Simulation summary

Pd₃Cu₂Ge in No. 65 by DFT (PBEsol) (remark: without LO-TO splitting) => highest-frequency Γ mode without LO–TO splitting 227 1/cm
LiS₈ in No. 2, at 4.5 gigapascals by r2SCAN+D3(BJ) (remark: without LO-TO splitting) => highest-frequency Γ mode without LO–TO splitting 731 1/cm